{"formula": "ZrO2, tetragonal, S.G. P42/nmc, cation sites 3.12% Lu and 3.12% Ta", "case": "zero external stress, random alloy modelled by one Zr30LuTaO64 SQS", "xc": "DFT-LDA", "remark": "not checked against measurements", "shortest edge of the pseudocubic cell [Å]": 5.031, "middle edge of the pseudocubic cell [Å]": 5.036, "longest edge of the pseudocubic cell [Å]": 5.111}
{"formula": "Al substituting for Cu at the coincidence interface of Al-terminated θ-CuAl2(001) with two sheets of graphene", "case": "Γ_antisite = 1/(1.08 nm²), surface cells 3:20, twist θ = 15°, graphene strain ε = 3.5% and -0.4%", "xc": "rev-vdW-DF2", "remark": "the same calculation in r2SCAN missed its lab check; an idealized interface, with no sites tried inside the graphene", "Rice-Wang change in the work of separation per antisite atom (negative if embrittling) (antisite atom on the CuAl2 fracture surface) [eV]": 0.02}
{"formula": "reaction Mo((CH3)3CN)2(HN(CH3)2)(NH2)* → Mo((CH3)3CN)2(NH2)* + HN(CH3)2* on Mo/N-terminated β-Mo2N(001)", "xc": "optB88-vdW//rev-vdW-DF2", "remark": "this method puts whole depositions too far uphill; the program warned about an electronic state", "reaction energy (each species adsorbed separately) [eV]": -0.57}
{"formula": "4H-SiC", "sg": "P63mc", "case": "vacancy of C, 4H polytype, charge -1, spin 1/2, on the quasi-cubic site of C, about Cs symmetry, nucleus: Si with 4 C at 1.88 to 1.90 Å, 3.11 Å from the atom with the most spin, mean of 2 alike", "xc": "r2SCAN on HSE06 geometries", "remark": "the isotropic part lacks core polarization", "isotropic ²⁹Si hyperfine coupling a [MHz]": -28.1, "axial ²⁹Si hyperfine coupling b (A∥ = a + 2b) [MHz]": -2.59}
{"formula": "SiMe3(NMe2) adsorbed on Ge(100)-(2×1), with one OH and one H on each dimer, and every OH on the same side of the row", "case": "adsorbed without dissociation, 0.78/nm²", "xc": "r2SCAN+rVV10", "deformation energy of the surface [eV]": 0.14, "deformation energy of the adsorbate [eV]": 0.03, "interaction energy of the deformed adsorbate and surface [eV]": -1.01, "nonlocal dispersion term of the adsorption energy [eV]": -0.37}
{"formula": "indium gallium zinc oxide (ZnInGaO4)", "sg": "R3m", "case": "substitutional antimony on the zinc site, ordered cell, q = +1, no phonon-electron scattering, n_def = 1e20 cm⁻³, isotropic average", "xc": "r2SCAN + T-matrix and Boltzmann transport", "remark": "this method missed its lab check on dopants that give free carriers; the defect's scattering is probably a little low; the real, disordered material conducts heat much less well", "lattice thermal conductivity at 300 K (with only the defect's force-constant change) [W/(m K)]": 12.9}
{"formula": "c-silicon", "case": "substitutional scandium, overall spin moment 0 μB when the defect charge is +1, 1 μB when it is 0, metastable arrangement when it is 0", "xc": "r2SCAN + one-dimensional multiphonon theory with HSE06 coupling", "remark": "it has rearranged away from the named sites; from an extrapolated curve; other routes probably dominate; such values missed their lab check badly, and real capture can be far faster", "direct multiphonon capture cross-section at 300 K (hole capture at charge 0) [cm²]": 5.7e-15}
{"formula": "unimolecular decomposition of GeCl(NH2)(g) to Ge(NH2)(g) and Cl(g)", "xc": "B2GP-PLYP-D3(BJ)//ωB97X-D3(BJ)", "remark": "not checked against measurements", "bond dissociation energy at 0 K [eV]": 4.15}
{"formula": "wet-etch step in which aqueous OH⁻ breaks the W-O bond of the WO3 cluster model WO2(OH)-OWO2OH", "case": "1 further explicit water, etchant at 1 mol/L, hydrolysis", "xc": "ωB97M-V/SMD//B3LYP-D4", "remark": "this method missed its lab check; the metal has fewer neighbors than in many solids, so may react far more easily than its film; the metal may hold too few waters; with so few waters the separated reactants lie too high, so the etchant seems too reactive; ωB97M-V's barriers on metals are below measured ones; forms with a further bridge, which can be much lower, were left out", "Gibbs energy barrier at 25 °C (largest rise from the reactants or any minimum reached first) [kJ/mol]": 5.7, "log10 of the Eyring rate per bond in s⁻¹ (25 °C, 1 mol/L of etchant)": 11.8}
{"formula": "clean Mo(110) surface", "case": "reaction Ru(EtCp)2 → C14H17Ru* + H* (by C-H scission; Ru(EtCp)2 = bis(ethylcyclopentadienyl)ruthenium) at a full inhibitor layer of acetic acid (bound by AcOH → C2H3O* + O* + ½ H2; 3.9 per nm²), less one molecule per cell,, lateral cell area 1.54 nm², under 10 Pa of gas", "xc": "transition-state theory on r2SCAN+rVV10", "remark": "not checked against measurements; with estimated vibrations", "Arrhenius activation energy of the reaction from the adsorbed state (250 °C) [eV]": 0.68, "log10 of the prefactor of the reaction from the adsorbed state in s⁻¹ (250 °C)": 12.9, "log10 of the rate constant of the reaction from the adsorbed state in s⁻¹ (250 °C)": 6.3, "log10 of the reverse rate constant in s⁻¹ (250 °C)": 10.9, "log10 of the reaction probability per collision (250 °C)": -1.4}
{"formula": "single Cr atom on free-standing graphene with a V4 pore formed by removing a C atom together with its three nearest neighbours, 6 rim atoms each capped by one H", "xc": "rev-vdW-DF2 on r2SCAN+rVV10 geometries", "remark": "not checked against measurements; a lower path may be missing; may not be converged; leaving the opening costs more", "barrier to pass through the sheet from where it lands [eV]": 0.33}
{"formula": "Cl on O's site in amorphous In-Ga-Zn oxide (In:Ga:Zn = 1:4:1)", "case": "at an O site originally bonded to Ga at 1.83 Å, Ga at 1.87 Å, In at 2.25 Å", "xc": "r2SCAN meta-GGA", "remark": "a learned potential made the glass; not checked against measurements; one site in one model", "reaction energy of filling the O vacancy (negative if favourable) (from ½Cl2, charge 0 when empty and +1 when filled, Fermi level at the conduction band minimum) [eV]": -2.47, "reaction energy of filling the O vacancy (negative if favourable) (from ½Cl2, charge +2 when empty and +1 when filled, Fermi level at the conduction band minimum) [eV]": -2.82}
{"formula": "wurtzite ZnO with 33.3% Mg on the cation sublattice", "case": "Zn32Mg16O48 SQS (one configuration), (0001) film strained biaxially by +2%, homogeneous +P to -P or reverse switching through the layered hexagonal structure", "xc": "DFT (PBEsol)", "remark": "not checked against measurements", "switching barrier [meV per formula unit]": 103.9, "energy of the reversed state relative to the start, with the dopants left in place [meV per formula unit]": -0.1}
{"formula": "gaseous V(O)Me2", "case": "name: dimethyloxovanadium", "xc": "CCSD(T)//ωB97X-D3(BJ)", "remark": "not checked against measurements", "vertical ionization energy [eV]": 8.21, "adiabatic ionization energy [eV]": 7.84, "vertical electron affinity [eV]": 0.78, "adiabatic electron affinity [eV]": 1.49, "anion vertical detachment energy [eV]": 1.85}
{"formula": "an intermediate of the gas-phase ligand exchange TiI4 + Al(CH3)2Cl → TiClI3 + Al(CH3)2I", "case": "singlet, with both the old and the new bonds", "xc": "ωB97X-D3(BJ)", "Al-I distance (bond that the reaction forms) [Å]": 2.65, "Al-I Mayer bond order (bond that the reaction forms)": 0.55}
{"formula": "the aqueous cleavage of the Hf-O bond of Hf(OH)3-OY(OH)2(H2O) (a cluster model of doped or mixed HfO2) by HF with H3O⁺", "case": "3 further explicit waters, etchant at 1 mol/L, its parts already together, a path on which the metal first binds the new group", "xc": "ωB97M-V/C-PCM//B3LYP-D4", "remark": "this method missed its lab check; includes the metal's uptake of water; the metal may hold too few waters; forms with a further bridge, which can be much lower, were left out", "Gibbs energy of the product complex relative to the separated reactants (25 °C) [kJ/mol]": -232.2}
{"formula": "free-standing (001) slab of polar orthorhombic (Pca21) Hf0.5Zr0.5O2 with 8 cation layers", "case": "polar axis ∥ c, alternating Hf/Zr planes, relaxed in-plane cell, as-cut areas, clean, +/− faces from as-cut P", "xc": "one-shot HSE06 on r2SCAN+rVV10 orbitals and geometries", "remark": "not checked against measurements; the film left that phase as it relaxed, and what it became depends on the search; the k-mesh can miss a band edge", "ionisation energy (polarization's positive face) [eV]": 9.05, "ionisation energy (polarization's negative face) [eV]": 9.04, "electron affinity (polarization's positive face) [eV]": 3.02, "electron affinity (polarization's negative face) [eV]": 3.01, "computed band gap (counting any surface states) [eV]": 6.03}
{"formula": "an adlayer of atomic Ru on Ru(10-11)", "case": "0.93 nm² cell", "xc": "r2SCAN+rVV10//rev-vdW-DF2", "remark": "not checked against measurements; lies above a mixture of thinner and denser layers in rev-vdW-DF2", "mean formation energy per adsorbate (4.3 per nm², against Ru(s)) [eV]": 0.63, "mean formation energy per adsorbate (7.6 per nm², against Ru(s)) [eV]": 0.52, "mean formation energy per adsorbate (9.7 per nm², against Ru(s)) [eV]": 0.32, "mean formation energy per adsorbate (11.9 per nm², against Ru(s)) [eV]": 0.20}
{"formula": "nitrogen substituting for oxygen in amorphous indium gallium oxide with In:Ga = 1:2", "case": "at an O site with original bond lengths of 1.94 and 1.97 Å (Ga–O) and 2.19 Å (In–O)", "xc": "r2SCAN meta-GGA", "remark": "a learned potential made the glass; not checked against measurements, and a related check on crystals missed; one site in one model", "reaction energy of filling the O vacancy (negative if favourable) (from ½N2, charge 0 when empty and -1 when filled, Fermi level at the conduction band minimum) [eV]": 0.17, "reaction energy of filling the O vacancy (negative if favourable) (from ½N2, charge +2 when empty and -1 when filled, Fermi level at the conduction band minimum) [eV]": 1.38}
{"formula": "adsorbed SiBr4 on the Si termination of C49-TiSi2(021) (indexed with a < c < b)", "xc": "rev-vdW-DF2", "remark": "this method missed its lab check on binding energies", "harmonic free energy of adsorption at 10 Pa (200 °C) [eV]": 0.83, "harmonic free energy of adsorption at 10 Pa (300 °C) [eV]": 1.08, "harmonic free energy of adsorption at 10 Pa (400 °C) [eV]": 1.33}
{"formula": "amorphous Al2O3 film surface with an areal OH density of 7.2/nm²", "case": "reaction GeCl4 → GeCl3* + Cl*, lateral cell area 1.11 nm², under 10 Pa of gas", "xc": "transition-state theory on ωB97M-V//r2SCAN+rVV10", "remark": "r2SCAN+rVV10 missed its lab check on sticking probabilities; a lower path may exist; a product has no bond to the surface, and might desorb; includes a surface proton's move; one patch of a glass that a learned potential made; the product can fall back, so it assumes a further step that takes 1 s; the saddle may be that of another motion; the slab has a lower form; with estimated vibrations", "log10 of the net rate per site in s⁻¹, ignoring competing reactions (150 °C)": -1.3, "log10 of the net rate per site in s⁻¹, ignoring competing reactions (250 °C)": -3.3, "log10 of the net rate per site in s⁻¹, ignoring competing reactions (350 °C)": -5.0, "log10 of the net rate per site in s⁻¹, ignoring competing reactions (450 °C)": -6.2}
{"formula": "gas-phase reaction SiF(CH3)3 → SiF(CH3)2 + CH3", "xc": "a collision-limit estimate on r2SCAN-D4//PBE0-D3(BJ) with Lindemann falloff", "remark": "not checked against measurements", "log10 of an upper bound on the rate constant in s⁻¹ (300 °C, in 100 Pa of N2)": -14.6}
{"formula": "gas-phase reaction Hf(SiMe3)Cl3 → HfCl3 + SiMe3", "xc": "r2SCAN-D4//PBE0-D3(BJ)", "remark": "not checked against measurements", "bond dissociation enthalpy at 298 K [kJ/mol]": 237.9}
{"formula": "titanium trialuminide (TiAl3)", "sg": "I4/mmm", "case": "substitutional zinc on the aluminum site, energetically preferred inequivalent site, rich-limit μ set by the bulk elements or by vacancies forming spontaneously, secondary compounds excluded", "xc": "optB86b-vdW on r2SCAN geometries", "remark": "not checked against measurements", "solution energy (Ti-rich, Zn from bulk Zn) [eV]": -0.04, "solution energy (Al-rich, Zn from bulk Zn) [eV]": 0.49}